According to r²SCAN+rVV10//rev-vdW-DF2, the reaction MoCp2Cl2(g) + 10/3 N2O(g) → Mo(s) + 4/3 CpH(g) + 10/3 CO(g) + 10/3 N2(g) + 2 HCl(g) (remark: this method missed its lab check, putting depositions too far uphill) has an electronic reaction energy ΔE$_r$ of -2.57 eV, a reaction Gibbs energy at 200 °C with all gaseous species at partial pressures of 1 bar of -7.50 eV, a reaction Gibbs energy at 300 °C with all gaseous species at partial pressures of 1 bar of -8.41 eV and a reaction Gibbs energy at 400 °C with all gaseous species at partial pressures of 1 bar of -9.31 eV.

According to r²SCAN ΔSCF on r²SCAN+rVV10 geometries, a Ti atom (in C2H8NOTi; bonded to O and N, and to 2 O of the surface) of the adsorbed product of the step (O)2Ti(NMe2)2* + H2O → (O)2Ti(NMe2)(OH)* + HNMe2 (earlier: Ti(NMe2)4 binds at O-H and loses NMe2 as HNMe2, then the grafted group loses NMe2 as HNMe2 to another O-H) on hydroxylated (001) face of anatase-phase TiO$_2$ bearing 4.7 terminal OH groups per square nanometer (coverage 0.78 per nm²) (remark: its lab check passed, but had no case like this; the real surface's full reconstruction is left out; one NMe2 had taken a further hydrogen beforehand, which the equation doesn't show; the product may have lower forms; less sure for a transition metal in a compound) has a ΔBE_initial(Ti 2p3/2) vs. substrate peak of -0.80 eV.

According to PBEsol ΔSCF on r²SCAN+rVV10 geometries, a C atom (bonded to 3 C) of intact adsorbed Ru(EtCp)2 on pristine β-Si$_3$N$_4$(0001) (coverage 0.67 per nm²) (remark: its lab check passed, but had no case like this; the surface is metastable, as it has a lower form; partly dissociated, with a bond stretched by over 18%; less sure, as electrons probably drifted into a level that the hole pulls down) has a binding energy E$_b$ of the carbon 1s level with respect to the vacuum level of the surface without adsorbates (calibrated to one measured line) of 290.24 eV.

At the HSE06 ΔSCF on r²SCAN geometries level, the W$_{Mo}$–N$_{S}$ center in 2H-MoS$_2$ (2H polytype, at the measured lattice, charge -1, atom: W with 1 N at 2.01 Å and 5 S at 2.41 to 2.42 Å, part of the defect) (remark: such values missed their lab check, which had only other elements) shows a W 4f core-level binding energy shift relative to substitutional W on the Mo site in charge state 0 of -0.40 eV.

At the optB88-vdW//rev-vdW-DF2 level, the dissociation of adsorbed CH$_3$OH to adsorbed CH$_3$ and OH on the Ru(0001) surface with CH$_2$CHCHCH$_2$ preadsorbed at a coverage of 2.0 nm⁻² (1.02 nm² cell) (remark: the same calculation in rev-vdW-DF2 missed its lab check on clean surfaces' barriers; a structure isn't fully relaxed; a lower path, on which other bonds change too, may exist) shows an intrinsic activation energy of the surface step, from the adsorbed reactant of 1.24 eV, an E$_a$ of the reverse step, with the products adsorbed apart as the reference of 1.98 eV and a TS energy vs. gas-phase reactant of 0.61 eV.

At the HISS level, the H$_{i}$–S$_{N}$ center in wurtzite GaN (net spin 1 μB at charge +1 and 0 μB at charge 0, in a metastable form at charge +1) (remark: one charge is never the lowest (negative U); the pair isn't bound at some charges) shows a mass-weighted structural difference ΔQ = (Σ m$_i$ ΔR_i²)^½ between charge states +1 and 0 of 1.95 amu^½ Å and a largest single-atom relaxation between charge states +1 and 0 of 0.25 angstrom.

According to PBEsol + Kubo-Greenwood, random substitution of aluminum by titanium in CuAl$_2$ (#140) (6.2 per 100 lattice sites, or 9% of the Al sites, atoms at rest, averaged over directions) has a residual (zero-temperature) resistivity of 63.6 μΩ cm and a ratio of residual resistivity ρ$_0$ to defect content of 10 μΩ cm per % of sites.

At the DD-PBE0 on HSE06 geometries level, C on O's site next to Fe on Ga's site in β-Ga2O3 (C2/m) (charge +3, spin 2, on the Ga site with 6 O at a mean 2.00 Å and the O site with 3 Ga at a mean 1.87 Å, about Cs symmetry, nucleus: Ga with 4 O at 1.79 to 1.92 Å, 2.8 Å from the atom with the most spin, mean of 2 alike) shows a ⁶⁹Ga quadrupolar coupling constant C$_Q$ of 35.8 MHz and a Voronoi spin population of the atom of 0.000 electrons.